Computed values

When a substitutional Cl impurity at the O site in OScY3 [R-3m] (1 out of 7) is calculated with r2SCAN (remark: doubtful), the substitutional energy is 3.03 eV.
When Br substituting for Se (next to 2 Mo and 1 W) in a sheet of WMoS2Se2 (1 in 12) is calculated with r2SCAN (remark: doubtful: the k-mesh, or the interpolation on it, may be too coarse), the doped-site bond distance d_avg, averaged over the 3 nearest neighbours is 2.630 Å.
When a neutral Ge monovacancy (site 2 of 2) in 4H-CGe [P63mc] (supercell of 32 atoms) is calculated with PBEsol+D3(BJ) (remark: doubtful), the total spin magnetic moment of the cell is 0.437 Bohr magnetons and the maximum local spin moment is 0.166 Bohr magnetons.
We ran r²SCAN+rVV10+SOC on an ordered Hf0.5Zr1.5Au(110) slab [P4mm] (film thickness 6.9 Å) (remark: doubtful: it includes the strain energy of another functional's geometry) and found that its surface energy is 2.10 J m-2.